r2SCAN+rVV10 predicts that MoCl5 adsorbed on a full inhibitor layer of trichloro(propyl)silane (bound by Si(nPr)Cl3 + H* → SiC3H7Cl2* + HCl; 2.7 per nm²) on non-crystalline Al₂O₃ with 7.2 surface OH groups per square nanometer (1.11 nm² cell) (remark: one patch of a glass that a learned potential made; the slab has a lower form) has a shortest adsorbate–surface Cl–H distance (Cl of the adsorbate, H of the surface) of 2.47 Å, a height of the precursor Mo atom above the topmost heavy atom of the undisturbed layer of -1.9 Å and a sum of the Bader net atomic charges over the adsorbed molecule of -0.01 e.
r2SCAN+rVV10 predicts that HfCl4 adsorbed on a full inhibitor layer of (dimethylamino)trimethylsilane (bound by SiMe3(NMe2) + H* → SiC3H9* + C2H7N; 2.0 per nm²), less one molecule per cell, on β-Si₃N₄(0001) slab carrying 6.0 OH and 6.0 NH surface groups per nm² (1.50 nm² cell) (remark: the slab has a lower form) has a shortest adsorbate–surface Cl–H distance (Cl of the adsorbate, H of the surface) of 2.30 Å, a shortest adsorbate–surface Hf–O distance (Hf of the adsorbate, O of the surface) of 1.96 Å, a height of the precursor Hf atom above the topmost heavy atom of the undisturbed layer of -0.3 Å and a sum of the Bader net atomic charges over the adsorbed molecule of -0.17 e.